First-principles data

| Compound | Symmetry | Theory | Result |
|---|---|---|---|
| SrCa8Mg2 | C2/m | DFT-r2SCAN | density 1.67 g/cm³ |
| CsCuMn2I8 | No. 147 | r²SCAN+U+rVV10 | sizes of spin moments (with spin-orbit coupling, Cu) 0.38 μB; sizes of spin moments (with spin-orbit coupling, Mn) 4.42 μB; net spin moment (with spin-orbit coupling) 8.16 μB per formula unit |
| PdCuAuIn | F-43m | DFT-r2SCAN | plasma frequency 8.40 eV; rms Fermi velocity 11.8 ×10⁵ m/s; resistivity times mean free path 8.20 ×10⁻¹⁶ Ω m² |
| Fe2ZrGa | No. 51 | DFT-r2SCAN | elastic constant (C44) 84.5 GPa; elastic constant (C55) 28.0 GPa; elastic constant (C66) 79.6 GPa |